Computed values

| crystal | space group | system | method | remark | calculated E_gap [eV] | experimental value |
|---|---|---|---|---|---|---|
| In4ZrTe4 | P-1 | - | N12 | - | 0.00 | - |
| RbNbO3 | R3m | - | r²SCAN+D3(BJ)-ATM | - | 2.98 | - |
| BTe | Fmm2, orthorhombic | shear strain of +1.12% between the [010] and [100] directions | M08-HX | doubtful: the k-points may have missed a band edge, or a crossing of bands | 3.82 | - |
| Zn4SSe2Te | Pmm2 | at 2 GPa | HSE06@PBE | - | 1.95 | - |
| Hg4ZnSeTe4 | I-4m2, tetragonal | under biaxial strain of +2% in the (001) plane | HSE | - | 0.16 | - |
| LuFeNO | P4/mmm, tetragonal | - | HSEsol | doubtful | 0.85 | - |
| NbAu2 | P6/mmm, hexagonal | -4.5% biaxial (11-20) strain at constant perpendicular cell length | vdW-DF3-opt2 | - | 0.00 | - |
| CdGa4Sb4Se | R3m, rhombohedral | - | GW (G0W0@r²SCAN) | - | 0.96 | - |
| BaHg2 | Imma | - | HSE | - | 0.00 | - |
| AlGaSe2 | Cm, monoclinic | - | DFT-LDA | - | 1.30 | - |
| Ta7Mo | I4/mmm | +1.5% biaxial strain in the (001) plane | GGA-PBEsol | - | 0.00 | - |
| PbAl2ZrO6 | R32, rhombohedral | - | QSGW | - | 4.27 | - |
| Ag10AlCd | C2/m, monoclinic | under biaxial strain of -2.25% in the (010) plane | GGA-PBEsol | - | 0.00 | - |
| CdSnSSe | Pmm2 | at 4 GPa | HSE | - | 0.00 | - |
| Ni4Co4Si3Ge | Pm, monoclinic | at the lattice parameters of Pt4Co4Si3Ge | HSE | - | 0.00 | - |
| Cs2ZnI4 | P2_1/m, monoclinic | - | RS-DDH | - | 5.16 | - |
| B2 FeSi | - | - | HSE | - | 0.00 | FeSi (phase not stated): band gap = 0.05 eV (100 to 170 K, transport gap from intrinsic conductivity, intrinsic conductivity Arrhenius fit) |
| β-Y2Si2O7 | - | - | HISS+SOC | - | 7.52 | - |
| Sc7P3 | P6_3mc, hexagonal | - | MS-PBEl | - | 0.00 | - |
| C6H12N2O4 | P-1 | at 4 GPa | LC-ωPBE | - | 10.35 | - |
| NaCrTe2 | R-3m, rhombohedral | at the lattice parameters of AgCrTe2 | HSE | - | 0.52 | - |
| AgCuGa2Te3Se | P1, triclinic | P1-type order, 67% pairs of dissimilar atoms | HSE | - | 1.21 | - |
| ZnHgSSe | P3m1 | -3% biaxial strain in the (10-10) plane | TASK | - | 1.30 | - |
| ScSnBr5 | Immm | - | r²SCAN | - | 2.06 | - |